Computed values

transition-state theory on PBE0-D3(BJ) run on gas-phase reaction Se(NHMe)2 → SeH(NHMe) + HN=CH2 (remark: not checked against measurements) finished: log10 of the high-pressure rate constant in s⁻¹ (200 °C) = -8.3, log10 of the high-pressure rate constant in s⁻¹ (300 °C) = -4.5, log10 of the high-pressure rate constant in s⁻¹ (400 °C) = -1.8
transition-state theory on r2SCAN-D4//PBE0-D3(BJ) run on gas-phase reaction MoEt5 → MoHEt4 + C2H4 (remark: not checked against measurements) finished: log10 of the high-pressure rate constant in s⁻¹ (200 °C) = 1.5, log10 of the high-pressure rate constant in s⁻¹ (300 °C) = 3.6, log10 of the high-pressure rate constant in s⁻¹ (400 °C) = 5.0
transition-state theory on CCSD(T)//PBE0-D3(BJ) run on the gas-phase reaction TeH(SMe) → Te + MeSH (remark: not checked against measurements; the products need a change of spin) finished: log10 of the high-pressure rate constant in s⁻¹ (200 °C) = -0.8, log10 of the high-pressure rate constant in s⁻¹ (300 °C) = 1.6, log10 of the high-pressure rate constant in s⁻¹ (400 °C) = 3.3
transition-state theory on CCSD(T)//PBE0-D3(BJ) run on gas-phase reaction GeH3(NiPr2) → GeH3(NHiPr) + propene (remark: not checked against measurements) finished: log10 of the high-pressure rate constant in s⁻¹ (200 °C) = -16.5, log10 of the high-pressure rate constant in s⁻¹ (300 °C) = -11.3, log10 of the high-pressure rate constant in s⁻¹ (400 °C) = -7.6
transition-state theory on ωB97M-V//PBE0-D3(BJ) run on the gas-phase reaction TiCp2(OtBu)2 → TiCp2(OH)(OtBu) + Me2C=CH2 (remark: not checked against measurements) finished: log10 of the high-pressure rate constant in s⁻¹ (200 °C) = -12.3, log10 of the high-pressure rate constant in s⁻¹ (300 °C) = -7.7, log10 of the high-pressure rate constant in s⁻¹ (400 °C) = -4.5
transition-state theory on ωB97M-V//PBE0-D3(BJ) run on gas-phase reaction BiH2(OiPr) → BiH3 + Me2CO (remark: not checked against measurements) finished: log10 of the high-pressure rate constant in s⁻¹ (200 °C) = -8.6, log10 of the high-pressure rate constant in s⁻¹ (300 °C) = -4.8, log10 of the high-pressure rate constant in s⁻¹ (400 °C) = -2.1
transition-state theory on r2SCAN-D4//PBE0-D3(BJ) run on gas-phase reaction MoO(NMe2)4 → Mo(O)H(NMe2)3 + MeN=CH2 (remark: not checked against measurements) finished: log10 of the high-pressure rate constant in s⁻¹ (200 °C) = -6.8, log10 of the high-pressure rate constant in s⁻¹ (300 °C) = -3.4, log10 of the high-pressure rate constant in s⁻¹ (400 °C) = -1.0
transition-state theory on PBE0-D3(BJ) run on gas-phase reaction B(nPr)Cl2 → BHCl2 + propene (remark: not checked against measurements) finished: log10 of the high-pressure rate constant in s⁻¹ (200 °C) = -4.2, log10 of the high-pressure rate constant in s⁻¹ (300 °C) = -1.2, log10 of the high-pressure rate constant in s⁻¹ (400 °C) = 1.0
transition-state theory on r2SCAN-D4//PBE0-D3(BJ) run on gas-phase reaction SiH2(NEt2)2 → SiH2(NHEt)(NEt2) + C2H4 (remark: not checked against measurements) finished: log10 of the high-pressure rate constant in s⁻¹ (200 °C) = -18.0, log10 of the high-pressure rate constant in s⁻¹ (300 °C) = -12.5, log10 of the high-pressure rate constant in s⁻¹ (400 °C) = -8.7
transition-state theory on r2SCAN-D4//PBE0-D3(BJ) run on the gas-phase reaction SiH3(OEt) → SiH3(OH) + C2H4 (remark: not checked against measurements) finished: log10 of the high-pressure rate constant in s⁻¹ (200 °C) = -13.4, log10 of the high-pressure rate constant in s⁻¹ (300 °C) = -8.6, log10 of the high-pressure rate constant in s⁻¹ (400 °C) = -5.2
transition-state theory on PBE0-D3(BJ) run on gas-phase reaction Ga(NEt2) → Ga(NHEt) + C2H4 (remark: not checked against measurements; a lower saddle may have been missed) finished: log10 of the high-pressure rate constant in s⁻¹ (200 °C) = -16.1, log10 of the high-pressure rate constant in s⁻¹ (300 °C) = -10.9, log10 of the high-pressure rate constant in s⁻¹ (400 °C) = -7.3
transition-state theory on ωB97M(2)//PBE0-D3(BJ) run on the gas-phase reaction Cd(OEt)2 → Cd(OH)(OEt) + C2H4 (remark: not checked against measurements) finished: log10 of the high-pressure rate constant in s⁻¹ (200 °C) = -13.4, log10 of the high-pressure rate constant in s⁻¹ (300 °C) = -8.6, log10 of the high-pressure rate constant in s⁻¹ (400 °C) = -5.2
transition-state theory on CCSD(T)//PBE0-D3(BJ) run on gas-phase reaction SiF3(OiPr) → SiF3(OH) + propene (remark: not checked against measurements) finished: log10 of the high-pressure rate constant in s⁻¹ (200 °C) = -12.4, log10 of the high-pressure rate constant in s⁻¹ (300 °C) = -7.8, log10 of the high-pressure rate constant in s⁻¹ (400 °C) = -4.6
transition-state theory on PBE0-D3(BJ) run on gas-phase reaction SeH(hmds) → Se + SiMe3(NHSiMe3), hmds: bis(trimethylsilyl)amido (remark: not checked against measurements; the products need a change of spin) finished: log10 of the high-pressure rate constant in s⁻¹ (200 °C) = -2.3, log10 of the high-pressure rate constant in s⁻¹ (300 °C) = 0.4, log10 of the high-pressure rate constant in s⁻¹ (400 °C) = 2.2
transition-state theory on ωB97M(2)//PBE0-D3(BJ) run on the gas-phase reaction SnCl3(O2CH) → SnHCl3 + CO2 (remark: not checked against measurements) finished: log10 of the high-pressure rate constant in s⁻¹ (200 °C) = -6.8, log10 of the high-pressure rate constant in s⁻¹ (300 °C) = -3.3, log10 of the high-pressure rate constant in s⁻¹ (400 °C) = -0.8
transition-state theory on r2SCAN-D4//PBE0-D3(BJ) run on gas-phase reaction SeH(NiPr2) → Se + HNiPr2 (remark: not checked against measurements; the products need a change of spin) finished: log10 of the high-pressure rate constant in s⁻¹ (200 °C) = -0.6, log10 of the high-pressure rate constant in s⁻¹ (300 °C) = 1.8, log10 of the high-pressure rate constant in s⁻¹ (400 °C) = 3.5
transition-state theory on r2SCAN-D4//PBE0-D3(BJ) run on gas-phase reaction InCl2(NEt2) → InHCl2 + EtN=CHMe (remark: not checked against measurements) finished: log10 of the high-pressure rate constant in s⁻¹ (200 °C) = -1.9, log10 of the high-pressure rate constant in s⁻¹ (300 °C) = 0.7, log10 of the high-pressure rate constant in s⁻¹ (400 °C) = 2.5
transition-state theory on ωB97M(2)//PBE0-D3(BJ) run on gas-phase reaction SiMe3(OtBu) → SiMe3(OH) + Me2C=CH2 (remark: not checked against measurements) finished: log10 of the high-pressure rate constant in s⁻¹ (200 °C) = -12.8, log10 of the high-pressure rate constant in s⁻¹ (300 °C) = -8.2, log10 of the high-pressure rate constant in s⁻¹ (400 °C) = -4.8
transition-state theory on ωB97M(2)//PBE0-D3(BJ) run on the gas-phase reaction BiH2(NHMe) → BiH3 + HN=CH2 (remark: not checked against measurements) finished: log10 of the high-pressure rate constant in s⁻¹ (200 °C) = -19.3, log10 of the high-pressure rate constant in s⁻¹ (300 °C) = -13.6, log10 of the high-pressure rate constant in s⁻¹ (400 °C) = -9.6
transition-state theory on r2SCAN-D4//PBE0-D3(BJ) run on gas-phase reaction Bi(vinyl)3 → BiH(vinyl)2 + C2H2 (remark: not checked against measurements; the program warned about an electronic state; a lower saddle may have been missed) finished: log10 of the high-pressure rate constant in s⁻¹ (200 °C) = -13.0, log10 of the high-pressure rate constant in s⁻¹ (300 °C) = -8.1, log10 of the high-pressure rate constant in s⁻¹ (400 °C) = -4.7
transition-state theory on r2SCAN-D4//PBE0-D3(BJ) run on gas-phase reaction Mo(NEtMe)5 → MoH(NEtMe)4 + MeN=CHMe (remark: not checked against measurements) finished: log10 of the high-pressure rate constant in s⁻¹ (200 °C) = 0.1, log10 of the high-pressure rate constant in s⁻¹ (300 °C) = 2.3, log10 of the high-pressure rate constant in s⁻¹ (400 °C) = 3.9
transition-state theory on ωB97M(2)//PBE0-D3(BJ) run on gas-phase reaction GeMe3(NHiPr) → GeHMe3 + HN=CMe2 (remark: not checked against measurements) finished: log10 of the high-pressure rate constant in s⁻¹ (200 °C) = -20.4, log10 of the high-pressure rate constant in s⁻¹ (300 °C) = -14.6, log10 of the high-pressure rate constant in s⁻¹ (400 °C) = -10.4
transition-state theory on r2SCAN-D4//PBE0-D3(BJ) run on gas-phase reaction InCl2(NHiPr) → InCl2(NH2) + propene (remark: not checked against measurements) finished: log10 of the high-pressure rate constant in s⁻¹ (200 °C) = -12.6, log10 of the high-pressure rate constant in s⁻¹ (300 °C) = -8.0, log10 of the high-pressure rate constant in s⁻¹ (400 °C) = -4.8
transition-state theory on ωB97M-V//PBE0-D3(BJ) run on gas-phase reaction Si(OMe)3(OtBu) → Si(OH)(OMe)3 + Me2C=CH2 (remark: not checked against measurements) finished: log10 of the high-pressure rate constant in s⁻¹ (200 °C) = -11.3, log10 of the high-pressure rate constant in s⁻¹ (300 °C) = -6.9, log10 of the high-pressure rate constant in s⁻¹ (400 °C) = -3.8
transition-state theory on ωB97M-V run on the gas-phase reaction Ca(OiPr)2 → CaH(OiPr) + Me2CO (remark: not checked against measurements; the saddle lies below the separated products) finished: log10 of the high-pressure rate constant in s⁻¹ (200 °C) = -3.2, log10 of the high-pressure rate constant in s⁻¹ (300 °C) = 0.7, log10 of the high-pressure rate constant in s⁻¹ (400 °C) = 3.5
transition-state theory on PBE0-D3(BJ) run on gas-phase reaction InH2(SiMe3) → InH + SiHMe3 (remark: not checked against measurements) finished: log10 of the high-pressure rate constant in s⁻¹ (200 °C) = -1.5, log10 of the high-pressure rate constant in s⁻¹ (300 °C) = 0.9, log10 of the high-pressure rate constant in s⁻¹ (400 °C) = 2.6
transition-state theory on PBE0-D3(BJ) run on the gas-phase reaction AlMe2(nBu) → AlHMe2 + C4H8, C4H8: 1-butene (remark: not checked against measurements; the saddle lies below the separated products) finished: log10 of the high-pressure rate constant in s⁻¹ (200 °C) = 0.2, log10 of the high-pressure rate constant in s⁻¹ (300 °C) = 2.5, log10 of the high-pressure rate constant in s⁻¹ (400 °C) = 4.1
transition-state theory on PBE0-D3(BJ) run on gas-phase reaction Sn(OEt)2 → SnH(OEt) + MeCHO (remark: not checked against measurements; the saddle lies below the separated products) finished: log10 of the high-pressure rate constant in s⁻¹ (200 °C) = -0.3, log10 of the high-pressure rate constant in s⁻¹ (300 °C) = 2.1, log10 of the high-pressure rate constant in s⁻¹ (400 °C) = 3.8
transition-state theory on CCSD(T)//PBE0-D3(BJ) run on gas-phase reaction As(vinyl)3 → AsH(vinyl)2 + C2H2 (remark: not checked against measurements) finished: log10 of the high-pressure rate constant in s⁻¹ (200 °C) = -25.7, log10 of the high-pressure rate constant in s⁻¹ (300 °C) = -18.9, log10 of the high-pressure rate constant in s⁻¹ (400 °C) = -14.2
transition-state theory on r2SCAN-D4//PBE0-D3(BJ) run on gas-phase reaction SiH3(NHMe) → SiH2 + MeNH2 (remark: not checked against measurements; the saddle lies below the separated products) finished: log10 of the high-pressure rate constant in s⁻¹ (200 °C) = -16.9, log10 of the high-pressure rate constant in s⁻¹ (300 °C) = -11.7, log10 of the high-pressure rate constant in s⁻¹ (400 °C) = -8.0
transition-state theory on CCSD(T)//PBE0-D3(BJ) run on the gas-phase reaction Be(OiPr)2 → BeH(OiPr) + Me2CO (remark: not checked against measurements; the saddle lies below the separated products) finished: log10 of the high-pressure rate constant in s⁻¹ (200 °C) = -5.9, log10 of the high-pressure rate constant in s⁻¹ (300 °C) = -2.5, log10 of the high-pressure rate constant in s⁻¹ (400 °C) = -0.1
transition-state theory on ωB97M(2)//PBE0-D3(BJ) run on gas-phase reaction AsH2(OtBu) → AsH2(OH) + Me2C=CH2 (remark: not checked against measurements) finished: log10 of the high-pressure rate constant in s⁻¹ (200 °C) = -12.0, log10 of the high-pressure rate constant in s⁻¹ (300 °C) = -7.4, log10 of the high-pressure rate constant in s⁻¹ (400 °C) = -4.2